{"compound": "double perovskite Ca2FeSbO6", "system": "Co atom occupying a Fe lattice site, 1 in 4", "method": "PBEsol", "remark": "not the ground state", "substitutional energy [eV]": 1.5}
{"compound": "Ba2RuIrGa6", "space_group": "Fm-3m", "system": "Au atom occupying a Ru lattice site, 1 in 4", "method": "HSE06", "remark": "doubtful", "substitutional energy [eV]": 1.2}
{"compound": "ordered PtS0.5SeTe0.5", "space_group": "Pm", "system": "As atom occupying a Te lattice site (site 2 of 2), 1 in 4", "method": "HSE06+D3(BJ)", "substitutional energy [eV]": 0.1}
{"compound": "Nb2Mo2O11", "space_group": "R-3m", "system": "vanadium atom occupying a Mo lattice site, 1 in 4", "method": "rVV10", "substitutional energy [eV]": 0.9}
{"compound": "W3MoS5Te3", "space_group": "P1", "system": "P substituting for S (site 4 of 5), 1 in 10", "method": "LDA", "remark": "doubtful: it includes the strain energy of another functional's geometry", "substitutional energy [eV]": 1.8}
{"compound": "Co3Se4O10Cl2", "space_group": "C2/m", "system": "Li atom occupying a Co lattice site (site 1 of 2), 1 in 6", "method": "r2SCAN", "substitutional energy [eV]": -1.5}
{"compound": "Ba2PbB6O12", "space_group": "R-3", "system": "La substituting for Ba, 1 in 4", "method": "r2SCAN", "substitutional energy [eV]": 0.7}
{"compound": "TiZrTaSe6", "system": "Co atom occupying a Ti lattice site in a sheet, 1 in 4", "method": "HSE06", "remark": "doubtful: it includes the strain energy of another functional's geometry", "substitutional energy [eV]": 3.0}
{"compound": "NaScP2S6", "space_group": "Fdd2", "system": "Zr atom occupying a Sc lattice site, 1 in 4", "method": "PBEsol", "substitutional energy [eV]": 1.6}
{"compound": "TiIrCoAl", "space_group": "F-43m", "system": "Fe atom occupying an Ir lattice site, 1 in 8", "method": "r2SCAN", "substitutional energy [eV]": 1.9}
{"compound": "pyrite-type PdN2", "space_group": "Pa-3", "system": "Li substituting for Pd, 1 in 16", "method": "r²SCAN+D3(BJ)", "remark": "doubtful", "substitutional energy [eV]": -1.8}
{"compound": "Nb2MoNi", "space_group": "P4/mmm", "system": "Ti atom occupying a Nb lattice site, 1 in 16", "method": "r2SCAN", "remark": "doubtful: the result may have an error that comes from the set-up or the analysis", "substitutional energy [eV]": -0.7}
{"compound": "Au2CuIn2Sn", "space_group": "P-4m2", "system": "Cd atom occupying an In lattice site (4-fold site), 1 in 8", "method": "SevenNet-0 (machine-learned potential)", "substitutional energy [eV]": 0.2}
{"compound": "Ca2Pt6Si3", "space_group": "P31m", "system": "In substituting for Si, 1 in 9", "method": "PET-OMat-S (machine-learned potential)", "substitutional energy [eV]": 1.4}
{"compound": "LiNbO3-type ZnTiO3", "space_group": "R3c", "system": "Cr substituting for Ti, 1 in 8", "method": "r²SCAN+rVV10", "substitutional energy [eV]": 4.0}
{"compound": "NaBrF2", "space_group": "P6_3/mmc", "system": "I atom occupying a Br lattice site, 1 in 8", "method": "PBEsol", "substitutional energy [eV]": -0.3}
{"compound": "Mo2Ru3Co3", "space_group": "P-6m2", "system": "Mn atom occupying a Mo lattice site (site 2 of 2), 1 in 6", "method": "PET-OMat-S (machine-learned potential)", "substitutional energy [eV]": 0.5}
{"compound": "K2NiF4-type C2S", "space_group": "I4/mmm", "system": "Ir atom occupying a Ca lattice site, 1 in 10", "method": "vdW-DF-cx", "remark": "doubtful: it includes the strain energy of another functional's geometry", "substitutional energy [eV]": 9.5}
{"compound": "PtPd9Ag2", "space_group": "P4/mmm", "system": "Cd atom occupying an Ag lattice site, 1 in 4", "method": "SevenNet-l3i5 (machine-learned potential)", "substitutional energy [eV]": -1.0}
{"compound": "BaAg2Sb2", "space_group": "Cmme", "system": "Ca atom occupying a Ba lattice site, 1 in 6", "method": "PBEsol", "substitutional energy [eV]": 0.9}
{"compound": "ordered Zr0.75Ti0.25Sb0.5As0.5", "space_group": "P3m1", "system": "Ta atom occupying a Zr lattice site (site 2 of 3), 1 in 12", "method": "MS-PBEl", "substitutional energy [eV]": 2.0}
{"compound": "Zr3O", "space_group": "R-3c", "system": "H atom occupying an O lattice site, 1 in 8", "method": "PBEsol", "substitutional energy [eV]": 5.3}
{"compound": "Sn3PtS6Te2", "space_group": "Cm", "system": "Ga atom occupying a Sn lattice site (next to 4 S and 2 Te), 1 in 12", "method": "MACE-MPA-0 (machine-learned potential)", "substitutional energy [eV]": -0.1}
{"compound": "Na2ScO6I", "space_group": "R-3", "system": "Br atom occupying an I lattice site, 1 in 4", "method": "PBEsol", "substitutional energy [eV]": 4.6}
{"compound": "Ca4MgAg5", "space_group": "P4/mmm", "system": "In atom occupying a Mg lattice site, 1 in 4", "method": "BEEF-vdW", "remark": "doubtful: it includes the strain energy of another functional's geometry", "substitutional energy [eV]": 0.2}
{"compound": "Sc3HfPd4", "space_group": "R-3m", "system": "Nb substituting for Hf, 1 in 4", "method": "HSE06", "substitutional energy [eV]": 1.7}
{"compound": "Te", "space_group": "Pm-3m", "system": "Se substituting for Te, 1 in 64", "method": "PET-OMAD-S (machine-learned potential)", "substitutional energy [eV]": 0.1}
{"compound": "K2TaNbO6", "space_group": "Cm", "system": "Zr substituting for Nb, 1 in 4", "method": "PET-OMat-S+D3(BJ) (machine-learned potential)", "substitutional energy [eV]": -1.0}
{"compound": "RhSi3As2", "space_group": "P1", "system": "Fe atom occupying a Rh lattice site (site 2 of 2), 1 in 6", "method": "r²SCAN+rVV10", "remark": "doubtful: it includes the strain energy of another functional's geometry", "substitutional energy [eV]": 2.1}
{"compound": "ordered Hf0.125Zr0.875N", "space_group": "C2/m", "system": "C atom occupying a N lattice site (site 4 of 4), 1 in 24", "method": "r2SCAN", "substitutional energy [eV]": 1.2}
{"compound": "SrYCuS3", "space_group": "Cmcm", "system": "As atom occupying a S lattice site (5-fold site), 1 in 18", "method": "PBEsol", "substitutional energy [eV]": 2.8}
{"compound": "Li2TlI3", "space_group": "P-4m2", "system": "Cd atom occupying a Tl lattice site, 1 in 4", "method": "r2SCAN", "substitutional energy [eV]": 1.7}